Computed values

Calculations on Cd5MgS5Se (space group P3m1) (at 0.5 GPa) with PBEsol0 yield a calculated lowest direct band-gap energy E_dir of 2.452 eV.
With GW (G₀W₀@PBE), we obtain for Ti2Ni2InP (space group R3m, no. 160) a calculated lowest direct band-gap energy E_dir of 0.554 eV.
Calculations on Rb3TaO8 (space group I-42m, no. 121) (-1.2% [100] uniaxial strain) with AM05 yield a calculated lowest direct band-gap energy E_dir of 3.563 eV.
With GW (G₀W₀@PBE), we obtain for GeSi3O8 (space group C2) (-0.5% uniaxial strain along [010]) a calculated lowest direct band-gap energy E_dir of 8.076 eV.
Calculations on KScSn2O6 (space group Amm2, no. 38) with revPBE yield a calculated lowest direct band-gap energy E_dir of 2.013 eV.
Calculations on GeSi3 (space group R3m) (+3% biaxial strain in the (0001) plane) with GGA-PBEsol yield a calculated lowest direct band-gap energy E_dir of 0.395 eV.
Calculations on PbTiO3 (space group R3m) with GW (G₀W₀@LDA) yield a calculated lowest direct band-gap energy E_dir of 3.692 eV.
Calculations on NaLaZr2O6 (space group I-42m, no. 121) (-1.5% (001) biaxial strain) with GGA-PBE yield a calculated lowest direct band-gap energy E_dir of 3.800 eV.
Calculations on PbCdSe2 (space group P3m1, no. 156) with r²SCAN yield a calculated lowest direct band-gap energy E_dir of 1.904 eV.
With HSE06@PBE, we obtain for In5AlP4As2 (space group P3m1, no. 156) (-1% (0001) biaxial strain) a calculated lowest direct band-gap energy E_dir of 1.128 eV.
When unstrained BaTiO3 (Pm-3m) is measured, the band gap is 3.41 eV (thermal gap from high-temperature equilibrium conductivity (above 600 C), conductivity minimum vs PO2). Calculations on cubic perovskite BaTiO3 (-1.2% [111] uniaxial strain) with HSE03 yield a calculated lowest direct band-gap energy E_dir of 2.945 eV.
Calculations on Ga4PN3 (space group P-43m, no. 215) with mBJ yield a calculated lowest direct band-gap energy E_dir of 0.706 eV.
With LDA, we obtain for a free-standing 2D crystal of WMoO6 a calculated lowest direct band-gap energy E_dir of 2.204 eV.
Calculations on WMoO4 (space group P-6m2, no. 187) (+1% (0001) biaxial strain) with HSEsol yield a calculated lowest direct band-gap energy E_dir of 2.017 eV.
With GGA-PBE, we obtain for RbSrLaTeO6 (space group F-43m, no. 216) (remark: doubtful) a calculated lowest direct band-gap energy E_dir of 3.003 eV.
With GGA-PBE, we obtain for double perovskite Ba2MgWO6 (-0.8% (001) biaxial strain) a calculated lowest direct band-gap energy E_dir of 2.989 eV.